Simulation summary

TaN2 in No. 14 by DFT (r2SCAN) -> magnetic moment 0.00 μB/atom
Sr3In in No. 225 by DFT (r2SCAN) -> magnetic moment 0.00 μB/atom
Hf3W2Os3 in No. 193 by DFT (PBE) -> magnetic moment 0.00 μB/atom
LuAgSn in No. 186 by DFT (PBE) -> magnetic moment 0.00 μB/atom
ScPd2Al in No. 194 by DFT (r2SCAN) -> magnetic moment 0.00 μB/atom
Li7Sn2 in Imma by DFT (r2SCAN) -> magnetic moment 0.00 μB/atom
Ni3Be4B3 in No. 186 by DFT (PBE) -> magnetic moment 0.00 μB/atom
AuAlS2 in No. 194 by DFT (r2SCAN) -> magnetic moment 0.00 μB/atom
CsNaV2O6 in I4/mmm by DFT (r2SCAN) -> magnetic moment 0.00 μB/atom
H6Si2O in I41md by DFT (PBE) -> magnetic moment 0.00 μB/atom
Ta2WB4 in No. 71 by DFT (PBE) -> magnetic moment 0.00 μB/atom
ZrNF in No. 164 by r2SCAN+rVV10 -> magnetic moment 0.00 μB/atom